DFT results

1. AlIn$_5$P$_4$As$_2$ (space group No. 8): PBEsol a 7.189 angstrom, lattice parameter b 12.47 angstrom, lattice parameter c 7.191 angstrom, density ρ 4.780 g/cm^3, mean distance to the closest neighbouring atom 2.484 angstrom, lattice parameter β (conventional cell) 109.5 deg
2. lanthanum iron oxide (space group No. 167), moments aligned ferromagnetically: LDA net magnetization 0.64 Bohr magnetons per atom [measured: LaFeO3 (orthorhombic perovskite, Pnma): saturation moment per atom = 0.0088 μB (single crystal, in a saturating field, weak ferromagnetic moment of canted antiferromagnet, bulk)]
3. ZnSiO3 (space group R32), +3.6% uniaxial strain along [0001]: SevenNet-0 (machine-learned potential) elastic strain energy 11.91 meV per atom, longitudinal stress in uniaxial tension (+) or compression (−) 11.72 GPa
4. rock-salt RbCl (space group Fm-3m), -1.5% biaxial strain in the (001) plane: GW (G0W0 from PBE) computed E$_{gap}$ 7.81 eV [measured: unstrained RbCl (rocksalt, Fm-3m): band gap = 8.2 eV (80 K, direct, Γ15(3/2)-Γ1 interband threshold, optical absorption)]
5. ordered Sn$_{0.5}$Ge$_{0.5}$Te (space group No. 31), -0.8% biaxial strain parallel to (010): optB88-vdW elastic strain energy 1.045 meV per atom, average in-plane stress (σ$_{xx}$ + σ$_{yy}$)/2 (tensile > 0) -0.576 GPa
6. Cr3TiSi4 (space group R3): LAK (remark: doubtful: it includes the strain energy of another functional's geometry) ΔE$_f$ -0.01 eV per atom
7. Li4MnCo3O8 (space group R-3m), -3% biaxial strain in the (0001) plane, other dimensions held: PBE mean distance to the closest neighbouring atom 1.953 angstrom, distance from cobalt to the closest atom in its first coordination shell 1.917 angstrom, longest Co–X distance (X = first-shell neighbor) 1.925 angstrom
8. ordered Hf$_{0.5}$Ti$_{0.5}$O$_2$ (space group No. 7), +1% biaxial strain parallel to (001): revPBE CBM effective mass 2.40 m_e
9. ordered Cd$_{0.5}$Zn$_{0.5}$O (space group No. 156), +4.5% biaxial strain parallel to (0001): PET-MAD-S 1.6 (machine-learned potential) volume 14.4 Å³/atom
10. NbTi3O8 (space group C2/m), +1.2% uniaxial strain along [100]: PBE highest spin magnetic moment among all atomic sites 0.090 Bohr magnetons, elastic strain energy 0.662 meV per atom, longitudinal stress in uniaxial tension (+) or compression (−) 1.673 GPa
11. NiPb3P4 (space group I-42m), +1% biaxial strain in the (100) plane: LDA density of states within about 0.2 eV of the Fermi energy 0.190 states/eV per atom, elastic strain energy 1.156 meV per atom, average in-plane stress (σ$_{xx}$ + σ$_{yy}$)/2 (tensile > 0) 0.789 GPa
12. RbAsF6 (space group R-3), at 3 GPa: GW (G0W0 from PBE) computed smallest valence-to-conduction band gap at the same k-point 9.955 eV
13. In4P2AsSb (space group R3m), +1.6% biaxial strain in the (0001) plane: PBE a 4.440 angstrom, lattice parameter c 42.62 angstrom, density ρ 4.916 g/cm^3, mean distance to the closest neighbouring atom 2.645 angstrom, distance from antimony to the closest atom in its first coordination shell 2.794 angstrom, longest Sb–X distance (X = first-shell neighbor) 2.868 angstrom
14. B2 PdAl (space group Pm-3m): LDA bulk modulus B 184 GPa
15. GaIn$_3$Te$_2$Se$_2$ (space group No. 22), uniaxial strain ε = -2% along [001]: PET-MAD-S 1.6 (machine-learned potential) volume 29.5 Å³/atom
16. BiNbLi$_2$O$_6$ (space group No. 146): PET-OMAD-S+D3(BJ) (machine-learned potential) volume 11.2 Å³/atom